r2SCAN run on Pt₄Fe₃Ti₂ (C2/m) finished: nearest neighbours (Fe–Fe) = 2.68 Å, nearest neighbours (Ti–Pt) = 2.68 Å, nearest neighbours (Ti–Fe) = 2.72 Å
r2SCAN run on LaTeO4F (C2/m) finished: nearest neighbours (Te–O) = 1.80 Å, nearest neighbours (La–F) = 2.34 Å
r2SCAN run on NiBa₂Si₃ (P6̄2m) finished: nearest neighbours (Ni–Si) = 2.39 Å, nearest neighbours (Ba–Ni) = 3.29 Å, nearest neighbours (Ba–Si) = 3.34 Å
r2SCAN run on Sr3Cu2Si3 (Cmcm) finished: nearest neighbours (Si–Si) = 2.34 Å, nearest neighbours (Cu–Si) = 2.42 Å, nearest neighbours (Sr–Cu) = 3.12 Å
r2SCAN+rVV10 run on KCr2Te4 (P2/m) finished: nearest neighbours (Cr–Te) = 2.71 Å, nearest neighbours (K–Te) = 3.49 Å
r2SCAN+rVV10 run on KCu2Cl4 (Fddd) finished: nearest neighbours (Cu–Cl) = 2.33 Å, nearest neighbours (K–Cl) = 3.00 Å
r2SCAN run on Ga₂Pt₂ScBa (P3̄m1) finished: nearest neighbours (Pt–Ga) = 2.56 Å, nearest neighbours (Sc–Pt) = 2.91 Å, nearest neighbours (Ba–Ga) = 3.55 Å
r2SCAN+rVV10 run on IrSnTe₄ (C2/m) finished: nearest neighbours (Ir–Te) = 2.66 Å, nearest neighbours (Sn–Te) = 2.93 Å
r2SCAN+rVV10 run on Sr4Bi2O (P21/m) finished: nearest neighbours (Sr–O) = 2.29 Å, nearest neighbours (Sr–Bi) = 3.28 Å
r2SCAN run on Re₂O₁₁P₂ (Pnma) finished: nearest neighbours (P–O) = 1.52 Å, nearest neighbours (Re–O) = 1.67 Å
r2SCAN+rVV10 run on Cs2NbBr6 (Fm-3m) finished: nearest neighbours (Nb–Br) = 2.58 Å, nearest neighbours (Cs–Br) = 3.78 Å
r2SCAN run on ordered Sr₀.₅Ca₀.₅Mg₀.₅Zn₀.₅ (P4mm) finished: nearest neighbours (Ca–Zn) = 3.17 Å, nearest neighbours (Sr–Zn) = 3.39 Å, nearest neighbours (Ca–Mg) = 3.43 Å
r2SCAN run on ZnZrHf (Fmmm) finished: nearest neighbours (Zn–Zn) = 2.43 Å, nearest neighbours (Hf–Zn) = 2.90 Å, nearest neighbours (Zr–Zn) = 2.92 Å
r2SCAN run on Rh₂Mg₉Ca₃ (Immm) finished: nearest neighbours (Mg–Rh) = 2.70 Å, nearest neighbours (Mg–Mg) = 2.80 Å, nearest neighbours (Ca–Rh) = 2.95 Å, nearest neighbours (Ca–Mg) = 3.32 Å
r2SCAN+rVV10 run on Bi₂Sr₃ (R3̄) finished: nearest neighbours (Sr–Bi) = 3.30 Å
r2SCAN run on PtMnLi₃O₆ (C2) finished: nearest neighbours (Mn–O) = 1.88 Å, nearest neighbours (Pt–O) = 1.97 Å, nearest neighbours (Li–O) = 2.00 Å
r2SCAN+rVV10 run on AcNaI₄ (C2/m) finished: nearest neighbours (Ac–I) = 3.21 Å, nearest neighbours (Na–I) = 3.22 Å
r2SCAN run on La2Pd4Sn3Ge (P-4m2) finished: nearest neighbours (Pd–Ge) = 2.62 Å, nearest neighbours (Pd–Sn) = 2.62 Å, nearest neighbours (La–Sn) = 3.44 Å
r2SCAN run on Rh₃Ca₂P₂ (C2/m) finished: nearest neighbours (Rh–P) = 2.31 Å, nearest neighbours (Ca–P) = 2.88 Å
r2SCAN run on SnPt₂Er (P6₃/mmc) finished: nearest neighbours (Pt–Sn) = 2.72 Å, nearest neighbours (Er–Pt) = 2.98 Å
r2SCAN run on MnWNb₂ (P4/mmm) finished: nearest neighbours (Nb–Mn) = 2.76 Å, nearest neighbours (Nb–W) = 2.77 Å
r2SCAN+U run on Cs2TlPuBr6 (Pmmn) finished: nearest neighbours (Pu–Br) = 2.86 Å, nearest neighbours (Tl–Br) = 3.23 Å, nearest neighbours (Cs–Br) = 3.70 Å
r2SCAN run on Zn₂AuAgSr (Imm2) finished: nearest neighbours (Au–Zn) = 2.56 Å, nearest neighbours (Ag–Zn) = 2.57 Å, nearest neighbours (Zn–Zn) = 2.64 Å, nearest neighbours (Sr–Au) = 3.28 Å
r2SCAN+rVV10 run on TlSnBr3 (R3c) finished: nearest neighbours (Sn–Br) = 2.76 Å, nearest neighbours (Tl–Br) = 3.33 Å
r2SCAN run on Ti5Sn (P-62m) finished: nearest neighbours (Ti–Ti) = 2.86 Å, nearest neighbours (Ti–Sn) = 2.90 Å
r2SCAN run on PtPd₅Fe₄ (P4/mmm) finished: nearest neighbours (Fe–Pd) = 2.64 Å, nearest neighbours (Pt–Pt) = 2.72 Å
r2SCAN run on Ba2PdPt4Sb3 (P-4m2) finished: nearest neighbours (Pt–Sb) = 2.64 Å, nearest neighbours (Pd–Pt) = 2.70 Å, nearest neighbours (Ba–Pd) = 3.48 Å
r2SCAN run on Ga₃In₄ZnSr₂ (P4̄m2) finished: nearest neighbours (In–Ga) = 2.66 Å, nearest neighbours (Zn–In) = 2.75 Å, nearest neighbours (Sr–In) = 3.52 Å
r2SCAN run on Pd₂NiSr₂ (Immm) finished: nearest neighbours (Ni–Pd) = 2.57 Å, nearest neighbours (Sr–Pd) = 3.12 Å
r2SCAN run on AlPt₅Nb (P4/mmm) finished: nearest neighbours (Pt–Al) = 2.52 Å, nearest neighbours (Nb–Pt) = 2.78 Å, nearest neighbours (Pt–Pt) = 2.78 Å
r2SCAN+rVV10 run on Ga4SiSe7 (Pc) finished: nearest neighbours (Ga–Se) = 2.34 Å, nearest neighbours (Si–Se) = 2.50 Å
r2SCAN+rVV10 run on TaMn₂Te₆ (C2/m) finished: nearest neighbours (Mn–Te) = 2.73 Å, nearest neighbours (Ta–Te) = 2.76 Å